Q: What does DFT (PBEsol) give for PbV3O8 (Cmmm) (remark: without LO-TO splitting)?
A: The highest optical phonon frequency at Γ is 697 1/cm.

Task: estimate the GLLB-SC result for rock salt OZn ((001)-plane biaxial strain: -1.6%) (remark: doubtful).
Answer: directional harmonic mean hole mass ⟨1/mh*⟩⁻¹ 0.792 m0
Experiment gives unstrained OZn (wurtzite, P63mc) a hole mass of 0.59 m_e.